Simulation summary

According to PBEsol, Si: the Si(001) surface with 1 As, 2 B and 2 H added, structure 318d39 has an energy difference ΔE with respect to the starting configuration of -0.67 eV.